Al7Ga2Fe35Si26 in R-3, neutral missing Fe atom (V(Fe)), Fe-rich | DFT-r2SCAN | formation energy E_f: 0.89 eV
GaRh3Sb in P4/nmm, neutral missing Rh atom (V(Rh)), Rh-rich | DFT-r2SCAN | formation energy E_f: 0.90 eV
TiScN2 in I41/amd, neutral missing N atom (V(N)), N-rich | DFT-r2SCAN | formation energy E_f: 3.67 eV
RbNaCuP in Pmmn, neutral Cu vacancy, Cu-rich | DFT-r2SCAN | formation energy E_f: 1.18 eV
ordered Ge0.125Si0.875 in P63mc, neutral missing Si atom (V(Si)), Si-rich | DFT-r2SCAN | formation energy E_f: 3.73 eV
AlTa2C MAX phase in P63/mmc, neutral missing Al atom (V(Al)), Al-rich | DFT-r2SCAN | formation energy E_f: 2.95 eV
ZnAl2Se4 in I-4, neutral Se vacancy, Se-rich | r²SCAN+rVV10 | formation energy E_f: 3.57 eV
thortveitite-type Sc2Ge2O7 in C2/m, neutral O vacancy, O-rich | DFT-r2SCAN | formation energy E_f: 3.05 eV